Simulation summary

At the r²SCAN+U level, a neutral P vacancy in (VO)2P2O7 (Pbcn) (P-rich) shows a unrelaxed formation energy of 14.35 eV and a change of net moment of 1 μB.
At the r²SCAN+U level, a random solid solution of YxPr1−xVO3 (x = 0.75) (Pnma) shows a volume of 11.5 Å³/atom.